DFT results

Al1 Cs1 S2 (C2/c)
functional: DFT-LDA
hole mass (harmonic mean over directions): 1.670 m_e